{"formula": "AuCdP3", "sg": "C2/m, no. 12", "case": "(010)-plane biaxial strain: -3%, cell clamped out of plane", "xc": "SevenNet-0 (machine-learned potential)", "strain energy E_s [meV/atom]": 15.82, "⟨σ_∥⟩ (tension positive) [GPa]": -4.575}
{"formula": "WMoO6", "sg": "P4mm, no. 99", "case": "-1.2% axial strain in the [110] direction", "xc": "DFT (PBE)", "strain energy E_s [meV/atom]": 2.514, "tension-positive uniaxial stress [GPa]": -4.894}